First-principles data

- TiAgIr₂ in P4/mmm, #123: PBEsol formation energy from the elements -0.31 eV per atom
- GeSi₂O₆ in C222, #21, -1.6% uniaxial strain along [100]: PBE strain-induced change in total energy 1.513 meV atom⁻¹, σ_uniaxial (tensile > 0) -1.878 GPa
- Fe₅Pt₃Ni₂ in P4/mmm, #123: SevenNet-0 (machine-learned potential) softest optical mode frequency at q = 0 (negative if unstable) 39.56 cm⁻¹
- Hf₂Zr₃N₅ in C2/m, #12, -2.4% biaxial strain in the (010) plane: PET-OMat-S (machine-learned potential) strain-induced change in total energy 20.41 meV atom⁻¹, mean in-plane normal stress in the tension-positive convention -11.82 GPa
- Bi₃O₄, isolated sheet: LDA electronic density of states near the Fermi level (within about 0.2 eV) 0.167 states/eV per atom
- bismuth telluride iodide, isolated sheet, +1.5% biaxial strain in its plane: r²SCAN (remark: doubtful) valence band maximum below the vacuum level 5.94 eV
- magnesium dichloride in P4₂/mnm, #136, -2% biaxial strain in the (001) plane: PBE ε_zz (z normal to the (001) plane) 1.655 %
- GaAlP₂ in P3m1, #156: r²SCAN softest optical mode frequency at q = 0 (negative if unstable) 99.89 cm⁻¹